- TaNiSi (Pnma): r²SCAN density 11.19 g/cc, energy above the lowest-energy combination of other phases -66 meV atom⁻¹, cohesive energy (E_coh) 6.47 eV per atom, electronic density of states at the Fermi level N(E_F) 0.53 per eV per atom
- hexagonal CsNi₃S₄ (cesium nickel sulfide) (P6/mmm): HSE calculated energy band gap 0.00 eV
- hexagonal Ni₃Os₅ intermetallic (P6̄m2): r²SCAN bulk modulus B_0 352 GPa
- orthorhombic HoRhBi intermetallic (Pnma): GGA-PBE volume 22.6 Å^3/atom
- tetragonal Ca₂CoSi₂O₇ (P4̄2₁m): HSE average altermagnetic spin splitting (HSE06) 0.000 eV
- orthorhombic Fe₃O₄ (iron oxide) (Cmmm): r²SCAN magnetic moment 0.00 μ_B/atom [observed: Fe3O4 (magnetite): saturation moment per atom = 0.586 μB (extrapolated to 0 K)]
- monoclinic Eu₂GeS₄ (P2₁/m): r2SCAN+U, with Eu²⁺ and U = 5 eV energy position of the first unoccupied 4f state from r²SCAN+U 10.2 eV, top of the occupied 4f states (r2SCAN+U) 0.2 eV
- half-Heusler LiCdAs (F-43m): r2SCANh calculated energy band gap 0.88 eV
- tetragonal Rb₂NpF₈ (rubidium neptunium fluoride) (I4/mmm): r²SCAN formation enthalpy -3.20 eV per atom
- tetragonal Mn₂P (manganese phosphide) (P4/nmm): r2SCAN+rVV10 magnetic moment 0.00 μ_B/atom
- trigonal NbTe₂ (niobium telluride) (P3̄m1): r2SCAN+D4 highest magnetic moment on any atom 0.16 μ_B, magnetisation μ_0M 0.01 T, abs((N_↑ − N_↓)/(N_↑ + N_↓)) at E_F 2 %, E(lowest non-FM order) − E(FM) 0.0 meV per magnetic atom
- tetragonal MgPt intermetallic (P4/mmm), no spin: r²SCAN volume 15.4 Å^3/atom
- orthorhombic NiF₃ (nickel fluoride) (Imma): r2SCAN+U volume 15.0 Å^3/atom
- hexagonal TlLaSe₂ (thallium lanthanum selenide) (P6₃/mmc): r²SCAN r2SCAN high-frequency relative permittivity 6.99
- tetragonal CsBa₂Fe₂F₁₁ (cesium barium iron fluoride) (I4/mmm): r2SCAN+U spin polarisation of the current along its most favourable direction 0.0 %, max. AM spin splitting 0.00 eV, average altermagnetic spin splitting 0.000 eV
- tetragonal ordered BaGa₀.₅Al₁.₅Si₂ (P4̄m2): r²SCAN formation enthalpy -0.33 eV per atom
- triclinic ordered BeIn₀.₇₅Al₁.₂₅S₄ (P1): r²SCAN formation enthalpy -1.10 eV per atom
- tetragonal Ti₄VSiSb₂ (I4/mcm): r²SCAN formation enthalpy -0.65 eV per atom
- tetragonal Fe₅Co₃ intermetallic (P4/mmm): r²SCAN highest magnetic moment on any atom 2.97 μ_B, magnetisation μ_0M 2.45 T, abs((N_↑ − N_↓)/(N_↑ + N_↓)) at E_F 6 %, E(lowest non-FM order) − E(FM) 213 meV per magnetic atom
- tetragonal RaVHO₂ (P4/mmm): r2SCAN+U+rVV10 formation enthalpy -2.09 eV per atom
- trigonal K₃NCl₆ (P3): r²SCAN magnetic moment 0.00 μ_B/atom
- ZnPdF6 (P21/c): r2SCAN+rVV10 calculated energy band gap 2.18 eV
- KCuCoF7 (P21): r2SCAN+U highest magnetic moment on any atom 3.04 μ_B, magnetisation μ_0M 0.18 T, E(lowest non-FM order) − E(FM) -133 meV per magnetic atom
- Heusler Co₂TiSi: r²SCAN volume 11.7 Å^3/atom